DFT results

CsIClF [P21/m] / HSE06 / calculated band gap 3.88 eV
antimony oxychloride [C2/m] / r2SCAN+rVV10 / calculated band gap 2.96 eV